rev-vdW-DF2 gives the reaction RhCp(CO)2* + O* → Rh(CO)2* + cyclo[CH(O)CHCHCHCH]* on Rh(111) precovered with 5.1 O per nm² (surface cell area 1.57 nm²) (remark: this method missed its lab check on clean surfaces' barriers; the barrier may be too low, as DFT didn't follow the whole path; DFT didn't follow the whole path) an activation barrier from the separately adsorbed reactants of 2.32 eV.
optB88-vdW//rev-vdW-DF2 gives *CH₃C(O)NCH + *O → *CH₃C(O)NC + *OH on Ru(0001) (remark: the same calculation in rev-vdW-DF2 missed its lab check) an activation barrier from the separately adsorbed reactants of 1.81 eV.
RPBE//rev-vdW-DF2 gives the reaction TaF2* + H* → TaF* + HF* on Si-terminated TaSi2(10-12) (remark: the saddle is only one stage's, and another may be higher; DFT didn't follow the whole path) an activation barrier from the separately adsorbed reactants of 1.48 eV.
rev-vdW-DF2 predicts that the reaction Al(N(CH3)2)2* + TiCpCl3* → Al(N(CH3)2)2Cl* + TiCpCl2* on Al-terminated γ-TiAl(110) (remark: this method missed its lab check; close to its periodic image, so may depend on the cell's size; a lower minimum lies just before the saddle; the top lies below the separated reactants or products) has an activation barrier from the separately adsorbed reactants of -0.32 eV.
optB88-vdW//rev-vdW-DF2 gives the reaction RuCp2* + H* → Ru(Cp)* + CpH* on Al-terminated RuAl(100) (remark: the same calculation in rev-vdW-DF2 missed its lab check; the path may rise further; only an estimate, as no saddle converged) an activation barrier from the separately adsorbed reactants of 1.76 eV.
rev-vdW-DF2 gives the reaction CH2* + O* → CH* + OH* on Co(0001) (remark: this method missed its lab check) an activation barrier from the separately adsorbed reactants of 1.09 eV.
rev-vdW-DF2 predicts that cyclo[C(CHCH₂)CHCH(O)CHCHCH]* + O* → cyclo[C(CCH₂)CHCH(O)CHCHCH]* + OH* on Mo(111) (remark: this method missed its lab check) has an activation barrier from the separately adsorbed reactants of 1.05 eV.
RPBE//rev-vdW-DF2 predicts that the reaction MoF6* + Si* → MoF5* + SiF* on Si-terminated tetragonal MoSi2(112) precovered with 16.9 Si per nm² (surface cell area 1.24 nm²) (remark: the layer rearranges into a lower form than its reference; the surface itself rearranges; the layer has a lower arrangement that the search missed; the path may rise further; only an estimate, as no saddle converged) has an activation barrier from the separately adsorbed reactants of 1.44 eV.
rev-vdW-DF2 gives the reaction NH2* + O* → NH* + OH* on Al-terminated θ-CuAl2(001) (remark: this method missed its lab check; the saddle has no imaginary mode on a rigid slab) an activation barrier from the separately adsorbed reactants of 1.30 eV.
RPBE//rev-vdW-DF2 gives the elementary step *Zn(C₂H₅) + *WCl₅ → *Zn(C₂H₅)Cl + *WCl₄ on the W(110) surface (remark: close to its periodic image, so may depend on the cell's size; only an estimate, as no saddle converged; a reactant or product has no intact minimum) an activation barrier from the separately adsorbed reactants of 1.11 eV.
rev-vdW-DF2 predicts that the reaction N(CH3)2* + NH3* → HN(CH3)2* + NH2* on Mo/N-terminated β-Mo2N(001) (remark: this method missed its lab check; the program warned about an electronic state) has an activation barrier from the separately adsorbed reactants of 0.15 eV.
r²SCAN+rVV10//rev-vdW-DF2 predicts that the reaction Ir(CH₃)(CO)₃* + H* → Ir(CO)₃* + CH₄* on the Al/Ir-terminated IrAl(110) surface (remark: the same calculation in rev-vdW-DF2 missed its lab check) has an activation barrier from the separately adsorbed reactants of 1.12 eV.
optB88-vdW//rev-vdW-DF2 predicts that *Ta(CH₃)₃Cl + *AlH₃Cl → *TaH(CH₃)₃Cl + *AlH₂Cl on Al-terminated Al₃Ta(110) (remark: the same calculation in rev-vdW-DF2 missed its lab check) has an activation barrier from the separately adsorbed reactants of 0.54 eV.
rev-vdW-DF2 predicts that *CH₂CHCH + *O → *CH₂CHC + *OH on Ir(211) (remark: this method missed its lab check; a much lower path may exist) has an activation barrier from the separately adsorbed reactants of 1.89 eV.
RPBE//rev-vdW-DF2 predicts that the reaction SiI* + H* → HI* + Si* on Si-terminated TiSi(210) (axes b < c < a) (remark: the saddle is only one stage's, and another may be higher; DFT didn't follow the whole path) has an activation barrier from the separately adsorbed reactants of 1.64 eV.
rev-vdW-DF2 gives the reaction SiH4* + F* → SiH3* + HF* on Si-terminated C49-TiSi2(021) (axes a < c < b) (remark: this method missed its lab check; a lower path, on which other bonds change too, may exist) an activation barrier from the separately adsorbed reactants of 1.40 eV.